Relaxed structures from a DFT study of the reaction CH3* + H* → CH4(g) (recombinative desorption) at two bonded surface atoms (Ga-CH3 and As-H) on otherwise clean GaAs(110), strained by −3.0% in its plane

They can include metastable forms and reference structures, such as a clean host or a free molecule. Learned potentials proposed many of the starting structures, and made any amorphous part.

A slab (As30CGa30H16), relaxed in r2SCAN+rVV10 with the first 24 atoms held:
77
Lattice="11.6212 0 0 0 10.9565 0 0 0 25" pbc="T T F"
H 0 0.875 6
H 3.874 0.875 6
H 7.747 0.875 6
H 1.937 3.256 6.033
H 5.811 3.256 6.033
H 9.684 3.256 6.033
H 0 6.354 6
H 3.874 6.354 6
H 7.747 6.354 6
H 1.937 8.734 6.033
H 5.811 8.734 6.033
H 9.684 8.734 6.033
Ga 0 0 7.303
Ga 3.874 0 7.303
Ga 7.747 0 7.303
As 1.937 4.109 7.303
As 5.811 4.109 7.303
As 9.684 4.109 7.303
Ga 0 5.478 7.303
Ga 3.874 5.478 7.303
Ga 7.747 5.478 7.303
As 1.937 9.587 7.303
As 5.811 9.587 7.303
As 9.684 9.587 7.303
As -0.001 1.263 9.343
As 3.876 1.262 9.341
As 7.742 1.271 9.335
Ga 1.939 2.675 9.278
Ga 5.806 2.688 9.297
Ga 9.683 2.682 9.297
As 7.746 6.745 9.341
As 0.002 6.756 9.331
Ga 1.949 8.159 9.297
Ga 5.805 8.156 9.292
Ga 9.679 8.16 9.291
As 3.875 6.732 9.363
As 1.944 4.01 11.318
Ga 11.615 5.416 11.33
Ga 0 10.863 11.337
Ga 3.881 10.864 11.336
Ga 7.741 10.888 11.335
As 5.809 3.99 11.364
As 9.681 3.994 11.364
Ga 3.888 5.431 11.41
Ga 7.741 5.417 11.356
As 1.942 9.441 11.382
As 5.818 9.444 11.369
As 9.671 9.459 11.358
As 7.731 1.292 13.344
Ga 1.953 2.654 13.332
As 11.616 6.786 13.345
As 3.903 1.267 13.352
As 11.613 1.272 13.351
As 7.733 6.732 13.405
Ga 5.804 2.75 13.485
Ga 9.678 2.7 13.457
As 3.884 6.681 13.489
Ga 1.989 8.164 13.505
Ga 5.779 8.166 13.482
Ga 9.657 8.187 13.467
Ga 7.71 4.965 15.047
Ga 11.459 5.064 14.978
Ga 3.879 10.488 15.004
Ga 7.748 10.508 14.979
Ga 11.612 10.484 14.985
As 1.992 4.084 15.319
Ga 4.084 5.437 15.618
As 5.802 3.733 15.704
As 9.66 3.749 15.715
As 1.927 9.308 15.702
As 5.824 9.299 15.687
As 9.675 9.286 15.681
H 1.754 3.048 16.392
C 3.881 6.412 17.312
H 2.986 7.034 17.317
H 4.751 7.042 17.499
H 3.808 5.668 18.108

A slab (As30Ga30H12), relaxed in r2SCAN+rVV10 with the first 24 atoms held:
72
Lattice="11.6212 0 0 0 10.9565 0 0 0 25" pbc="T T F"
H 0 0.875 6
H 3.874 0.875 6
H 7.747 0.875 6
H 1.937 3.256 6.033
H 5.811 3.256 6.033
H 9.684 3.256 6.033
H 0 6.354 6
H 3.874 6.354 6
H 7.747 6.354 6
H 1.937 8.734 6.033
H 5.811 8.734 6.033
H 9.684 8.734 6.033
Ga 0 0 7.303
Ga 3.874 0 7.303
Ga 7.747 0 7.303
As 1.937 4.109 7.303
As 5.811 4.109 7.303
As 9.684 4.109 7.303
Ga 0 5.478 7.303
Ga 3.874 5.478 7.303
Ga 7.747 5.478 7.303
As 1.937 9.587 7.303
As 5.811 9.587 7.303
As 9.684 9.587 7.303
As 0 1.267 9.339
As 3.874 1.267 9.339
As 7.747 1.268 9.339
Ga 1.937 2.683 9.296
Ga 5.81 2.683 9.296
Ga 9.684 2.683 9.296
As 0 6.746 9.339
As 3.874 6.746 9.339
As 7.747 6.746 9.339
Ga 1.937 8.161 9.296
Ga 5.81 8.161 9.296
Ga 9.684 8.161 9.296
Ga 0 5.406 11.342
Ga 3.874 5.406 11.342
Ga 7.748 5.406 11.342
Ga 0 10.884 11.342
Ga 3.874 10.884 11.342
Ga 7.748 10.884 11.342
As 1.937 3.981 11.368
As 5.811 3.981 11.368
As 9.684 3.981 11.368
As 1.937 9.459 11.368
As 5.811 9.459 11.368
As 9.684 9.459 11.368
As 0 1.271 13.368
As 3.874 1.271 13.368
As 7.747 1.271 13.367
As 0 6.749 13.367
As 3.874 6.749 13.368
As 7.747 6.749 13.367
Ga 1.937 2.703 13.479
Ga 5.811 2.703 13.479
Ga 9.684 2.703 13.479
Ga 1.937 8.181 13.479
Ga 5.811 8.181 13.478
Ga 9.684 8.181 13.479
Ga 0 5.001 15.007
Ga 3.875 5 15.007
Ga 7.748 5.001 15.007
Ga 0 10.479 15.007
Ga 3.874 10.479 15.007
Ga 7.748 10.479 15.007
As 1.937 3.791 15.698
As 5.811 3.791 15.698
As 9.685 3.791 15.698
As 1.937 9.269 15.698
As 5.811 9.269 15.698
As 9.684 9.269 15.698
